a-Co68Ni11P21 (at.%) by r2SCAN (remark: a learned potential made the glass) -> density 8.088 g/cm³, mean coordination 11.9, mean bond length 2.474 Å, formation energy -0.128 eV/atom
non-crystalline (SiO2)0.802(K2O)0.168(Li2O)0.03 by r2SCAN+rVV10 (remark: a learned potential made the glass) -> density 2.298 g/cm³, Young's modulus 43.4 GPa, mean coordination of the cations 4.76, mean bond length 2.144 Å, formation energy -2.83 eV/atom
amorphous P10Se80Te10 by r2SCAN+rVV10 (remark: a learned potential made the glass) -> density 4.283 g/cm³, Young's modulus 14.0 GPa, mean coordination 2.14, mean bond length 2.385 Å, formation energy 0.0723 eV/atom
non-crystalline Ge11.5As24Se64.5 (at.%) by a learned potential -> density 4.100 g/cm³, number density 31.95 atoms/nm³, mean coordination 2.477
non-crystalline (SiO2)0.591(La2O3)0.136(TiO2)0.193(CaO)0.08 by r2SCAN+rVV10 (remark: a learned potential made the glass) -> density 3.721 g/cm³, Young's modulus 70.0 GPa, mean coordination of the cations 5.06, mean bond length 2.031 Å, formation energy -3.27 eV/atom
a-Fe54Co14B32 (at.%) by r2SCAN (remark: a learned potential made the glass) -> density 7.270 g/cm³, mean coordination 11.9, mean bond length 2.389 Å, formation energy -0.0278 eV/atom
amorphous Si77K14Mg9 oxide by r2SCAN+rVV10 (remark: a learned potential made the glass) -> density 2.359 g/cm³, Young's modulus 58.5 GPa, mean coordination of the cations 4.52, mean bond length 1.967 Å, formation energy -2.93 eV/atom
non-crystalline Si0.86Mg0.14O1.24N0.413 by r2SCAN+rVV10 (remark: a learned potential made the glass) -> density 2.656 g/cm³, Young's modulus 116 GPa, mean coordination of the cations 4.07, mean bond length 1.726 Å, formation energy -2.42 eV/atom
non-crystalline Ge40Se24S36 (at.%) by r2SCAN+rVV10 (remark: a learned potential made the glass) -> density 3.701 g/cm³, Young's modulus 23.7 GPa, mean coordination 2.78, mean bond length 2.331 Å, formation energy -0.215 eV/atom
non-crystalline ZnO–SnO2 (54 mol% ZnO, 46 mol% SnO2) by r2SCAN+rVV10 (remark: a learned potential made the glass) -> density 6.243 g/cm³, Young's modulus 115 GPa, mean coordination of the cations 5.16, mean bond length 2.045 Å, formation energy -1.67 eV/atom
non-crystalline (Bi2O3)0.544(TiO2)0.4(Nb2O5)0.056 by r2SCAN+rVV10 (remark: a learned potential made the glass) -> density 7.381 g/cm³, Young's modulus 56.8 GPa, mean coordination of the cations 5.48, mean bond length 2.191 Å, formation energy -2.02 eV/atom
a-Fe61Co27B12 (at.%) by r2SCAN (remark: a learned potential made the glass) -> density 7.772 g/cm³, mean coordination 12.3, mean bond length 2.503 Å, formation energy 0.0483 eV/atom
a-Zr51La20Ta19Cu10 (at.%) by r2SCAN (remark: a learned potential made the glass) -> density 7.997 g/cm³, mean coordination 12.1, mean bond length 3.221 Å, formation energy 0.174 eV/atom
non-crystalline (SiO2)0.701(Al2O3)0.299 by r2SCAN+rVV10 (remark: a learned potential made the glass) -> density 2.588 g/cm³, Young's modulus 83.7 GPa, mean coordination of the cations 4.15, mean bond length 1.703 Å, formation energy -3.02 eV/atom
non-crystalline (SiO2)0.742(K2O)0.189(P2O5)0.069 by r2SCAN+rVV10 (remark: a learned potential made the glass) -> density 2.296 g/cm³, Young's modulus 39.3 GPa, mean coordination of the cations 4.79, mean bond length 2.131 Å, formation energy -2.78 eV/atom
non-crystalline Si0.72B0.28O0.726N0.756 by r2SCAN+rVV10 (remark: a learned potential made the glass) -> density 2.562 g/cm³, Young's modulus 135 GPa, mean coordination of the cations 3.66, mean bond length 1.632 Å, formation energy -1.81 eV/atom